Simulation summary

Zr₂TiSiO₈ [Pm, #6] by HSE06 (remark: doubtful: the cell and its end members may not have kept one structure) -> enthalpy of mixing ΔH_mix from the Pmn21 end members ZrTiO₄ and ZrSiO₄ 0.562 meV per atom